Computed values

Au2ZnIn3 (Pn-3m) (on the lattice of Au2Al3Zn) was studied in MACE-MPA-0 (machine-learned potential), where its compression modulus equals 209 GPa.

Pt6Mn5Fe (C2/m, No. 12) was studied in DFT (r2SCAN) (remark: not the ground state), where its ΔH_f equals -0.5 eV atom⁻¹.